First-principles data

At the DFT (LDA) level, a lead-on-gallium substitution (Pb_Ga) in ordered In0.75Ga0.25N (P-4m2, no. 115) (1/8 substitution) (remark: doubtful: it includes the strain energy of another functional's geometry) shows a ΔE_sub of 2.59 eV.

At the r2SCAN+D4 level, InBi3Te4 (I4/mmm, no. 139) shows a mean atomic volume of 32.9 A^3/atom.

At the hybrid DFT (HSE06) level, the (100) ordered Rb0.5Li0.5Cl surface (Cmcm, no. 63) (film thickness 10.2 Å) shows a calculated minimum direct band gap of 5.858 eV.

According to DFT (r2SCAN), the (100) surface of In2Ga2AlSb5 (I-4m2) (4.4 Å film) has a CBM depth below vacuum of 3.90 eV.

At the optB88-vdW level, the (100) AuZn5 surface (P2_1/m, no. 11) (film thickness 7.7 Å) (remark: doubtful: it includes the strain energy of another functional's geometry) shows a surface energy of 1.51 J m⁻².

At the DFT (r2SCAN) level, the (0001) Ca3Sn surface (P6_3/mmc, no. 194) (film thickness 5.6 Å) shows a surface energy of 0.74 J m⁻².

At the DFT (PBEsol) level, ordered AlP0.8Sb0.2 (Cm, no. 8) shows a calculated width of the largest electronic gap close to EF of 0.553 eV and a calculated HOMO-LUMO gap of 0.553 eV.

At the r2SCAN+SOC level, an aluminum-on-tantalum substitution (Al_Ta) in anti-CdI2-type Ta2C (1/18 substitution) shows a ΔE_sub of 1.88 eV.